DyOF (space group R-3m) was studied in AMSET (on r2SCAN's bands), where its electron mobility in the photodiode equals 13.3 cm²/(V s) and its μ_h (photodiode) equals 4.6 cm²/(V s).
Within r²SCAN, orthorhombic BeSiN2(210) surface (remark: may be polar) is found to have a surface energy of 2.79 J/m².
TiS2 (space group R-3m) was studied in optB86b-vdW, where its calculated density equals 3.00 g/cc, its energy relative to competing phases equals 27 meV atom⁻¹ and its electronic density of states at the Fermi level N(E_F) equals 0.10 per eV per atom. When TiS2 (P-3m1) is measured, the density is 3.21 g/cm³ (polycrystal).
HfTiSb (space group I4/mmm) was studied in r²SCAN, where its shear elastic modulus equals 44 GPa and its E equals 119 GPa.
Within optB86b-vdW, Hf2Te (space group P63/mmc) is found to have a calculated density of 11.58 g/cc, an energy relative to competing phases of 70 meV atom⁻¹ and an electronic density of states at the Fermi level N(E_F) of 0.37 per eV per atom.
Within r²SCAN, CuNi3O6(120) surface (space group Cmmm) (remark: perhaps lowered by a distortion) is found to have a surface energy of 1.54 J/m².
LaLuPt (space group P4/nmm) was studied in r2SCAN+D4, from the Fermi surface, where its average Drude plasma frequency equals 4.15 eV.
Ga2SiSe (space group I-42d) (temperature: 300, mass of: Ga, mass: 27.0) was studied in Boltzmann equation in r2SCAN, with Ga's mass set to 27, where its average lattice thermal conductivity at room temperature (BTE, r2SCAN) with the atomic mass of one element changed equals 14.25 W m-1 K-1, its lattice thermal conductivity along the most conductive direction at room temperature (BTE, r2SCAN, atomic mass of one element changed) equals 14.66 W m-1 K-1, its lowest directional κ_L at room temperature (r2SCAN, phonon BTE, mass of one element altered) equals 13.42 W m-1 K-1, its κ_L,max/κ_L,min at room temperature (r²SCAN, BTE, mass of one element modified) equals 1.09, its direction-averaged κ_L at room temperature without isotope scattering (r2SCAN phonon BTE, modified atomic mass for one element) equals 14.86 W m-1 K-1 and its mean relative phonon linewidth at room temperature (BTE, r2SCAN, one element's mass changed) equals 0.91 %.
Within r2SCAN+rVV10, TaNb2B6(10-13) surface (space group P6/mmm) is found to have a surface energy of 2.10 J/m².
Within r2SCAN, of the electrons alone, at long wavelengths, ZrGeO4 (space group I4_1/a) is found to have a Δn of 0.058 and a refractive index n of 2.128.
ZrTe4 (space group P21/m) was studied in r²SCAN, where its shear elastic modulus equals 12 GPa and its E equals 29 GPa.
Within phonons alone in r2SCAN, at 300 K, Zr6CuBi2 (space group P-62m) is found to have an electron λ_mfp (300 K, r2SCAN) of 3.4 nm.
Sr3Bi2O (space group Cmcm) was studied in HSE06, where its calculated band-gap energy equals 0.00 eV.
Within r²SCAN, the (105) surface of Zr4AlGe7 (space group I-4m2) is found to have a surface energy of 1.44 J/m².
Within AMSET without the carriers' screening of phonons (r2SCAN's bands fitted to HSE06's, with spin-orbit coupling), SrSn3S4 (space group Pm) is found to have a μ_n at 600 K from AMSET of 34 cm²/(V s), a peak n-type thermoelectric power factor S²σ at 600 K from AMSET of 14.1 μW/(cm K²), a thermoelectric power from AMSET for 10¹⁹ electrons/cm³ at 600 K of -350 μV/K, a ZT at optimal n-type doping (T = 600 K, assumed κ_L) of 0.57, an electron mobility μ_e at 600 K along the second-highest-mobility axis (AMSET) of 38 cm²/(V s) and an electron POP scattering rate at 600 K (undoped crystal) of 134.3 per ps.
Within r2SCANh, Bi2Si2O7 (space group C2/m) is found to have a net spin moment of 0.00 μ_B/atom.
Within r²SCAN, Sc4CP2 (space group R-3m) (remark: only rough, in a semimetal) is found to have a middle principal plasma frequency normalised by the highest of 1.
ordered Hg0.75Zn0.25Se (space group I-42m) was studied in Boltzmann equation in r2SCAN+rVV10, where its mean relative spectral width of the phonon modes at room temperature from Boltzmann transport theory at the r²SCAN level equals 9.40 %.
TiV2Cr(012) surface (space group Immm) was studied in r²SCAN, where its WF equals 3.66 eV.
Within r2SCAN+DMFT at 600 K with a fixed double counting, TiMo3Mn2B4 (space group Amm2) is found to have a DMFT-calculated visible light transmission (VLT) through a 10 nm metal layer of 17 %, a paramagnetic gap from the DMFT optics calculation of 0.0 eV, a ratio of DMFT to DFT optical spectral weight up to 0.5 eV of 84 %, a DMFT absorption coefficient at 5000 nm of 35.2 per μm, a R(5000 nm) from DMFT of 88 % and a share of incident solar energy absorbed by a flat surface in DMFT of 39.4 %.
Within r²SCAN, MnCo2Ga3 (space group P4/mmm) is found to have a shear elastic modulus of 64 GPa and an E of 165 GPa.
SnSiTe3 (space group P-31m) was studied in r²SCAN, where its shear elastic modulus equals 9 GPa and its E equals 24 GPa.
AuIn5Se4S4 (space group Cmm2) was studied in r2SCAN+rVV10, where its volume equals 26.5 Å^3/atom.
Mg2CdTe3(010) surface (space group Cc) was studied in r2SCAN+rVV10, where its ionization potential equals 6.00 eV.
TiTeS (space group P3m1) was studied in r2SCAN+D4, from the optical spectrum, where its free-carrier plasma frequency ω_p equals 1.57 eV.
Ta3Mo5 (space group Immm) was studied in r²SCAN, where its volume equals 16.4 Å^3/atom.
Within AMSET without the carriers' screening of phonons (r2SCAN's bands fitted to HSE06's, with spin-orbit coupling), CaCu2O4 (space group I4_1/a) is found to have a polar optical phonon (POP) fraction of intrinsic electron scattering at 900 K of 97 %, a ratio of the maximum n-type power factor along the best axis to the worst-axis power factor at the same carrier concentration (AMSET, 900 K) of 1.1, an n-type PF_max at 900 K (AMSET, best axis) of 7.8 μW/(cm K²), an AMSET n-type conductivity at 900 K for n = 10¹⁹ cm⁻³ of 5 S/cm and a μ_n from AMSET at 900 K and 10¹⁹ electrons/cm³ of 3 cm²/(V s).
Within r2SCAN+rVV10, Sc5Sb3Te2 (space group Immm) is found to have a calculated band-gap energy of 0.00 eV.
In5Bi2Te (space group I4/mcm) was studied in r2SCAN+rVV10, where its net spin moment equals 0.00 μ_B/atom.
chalcopyrite AgAlTe2 was studied in an independent-particle absorption spectrum (r2SCAN+rVV10, shifted to HSE06's gap), where its calculated absorption onset offset E_onset − E_g equals 0.18 eV, its optical birefringence at 589 nm equals 0.026 and its refractive index at a wavelength of 589 nm equals 3.07.
CeCuAl4 (space group Cmcm) was studied in r²SCAN, where its net spin moment equals 0.00 μ_B/atom.
SmIrSb (space group Pnma) was studied in r2SCAN+rVV10, where its calculated density equals 11.87 g/cc, its energy relative to competing phases equals -20 meV atom⁻¹ and its electronic density of states at the Fermi level N(E_F) equals 0.46 per eV per atom.